First-principles data

Cu6HfO8 (Fm-3m) by r²SCAN+U -> volume 12.9 Å³ per atom